Calculated properties

Compound  Symmetry  Functional  Result
K2Be3Mn2F12  P213  r²SCAN+U shifted to the HSE06 gap  n_∞ 1.38; ε_∞ 1.91; optical constant n at 589 nm 1.39; Abbe number 100; direct absorption edge (α = 1 μm⁻¹) 7.31 eV; calculated optical absorption onset relative to E_g 1.55 eV
Rb₂CeP₂S₇  C2  r²SCAN+rVV10 shifted to the HSE06 gap  n_∞ 1.95; ε_∞ 3.81; optical constant n at 589 nm 1.99; long-wavelength Δn 0.093; birefringence at a wavelength of 589 nm 0.103; Abbe number 32
Fr₂ScF₅  P4/mmm  r²SCAN shifted to the HSE06 gap  n_∞ 1.49; ε_∞ 2.22; optical constant n at 589 nm 1.50; long-wavelength Δn 0.011; birefringence at a wavelength of 589 nm 0.012; Abbe number 75
BaF₃  R3̄m  r²SCAN shifted to the HSE06 gap  n_∞ 1.95; ε_∞ 3.79; optical constant n at 589 nm 2.24; long-wavelength Δn 1.039; birefringence at a wavelength of 589 nm 1.648; direct absorption edge (α = 1 μm⁻¹) 2.99 eV
InGa3O6  P-1  r²SCAN shifted to the HSE06 gap  n_∞ 1.88; ε_∞ 3.53; optical constant n at 589 nm 1.91; long-wavelength Δn 0.039; birefringence at a wavelength of 589 nm 0.036; Abbe number 35
K₂BaTa₂O₇  I4/mmm  r²SCAN shifted to the HSE06 gap  n_∞ 1.96; ε_∞ 3.86; optical constant n at 589 nm 2.01; long-wavelength Δn 0.043; birefringence at a wavelength of 589 nm 0.042; Abbe number 31
NaSrI2Br  P21/m  r²SCAN+rVV10 shifted to the HSE06 gap  n_∞ 1.81; ε_∞ 3.26; optical constant n at 589 nm 1.85; long-wavelength Δn 0.022; birefringence at a wavelength of 589 nm 0.024; Abbe number 27
ferric phosphite  P6₃/m  r²SCAN+U shifted to the HSE06 gap  n_∞ 1.72; ε_∞ 2.95; optical constant n at 589 nm 1.75; long-wavelength Δn 0.034; birefringence at a wavelength of 589 nm 0.037; Abbe number 24